Calculated properties

## rutile germanium dioxide (P4₂/mnm, No. 136), V_Ge center, spin-1/2 center with charge -3 and roughly C1 symmetry
HSE06 results
spin population summed over all Ge atoms: -0.02 electrons
spin population summed over all O atoms: 1.02 electrons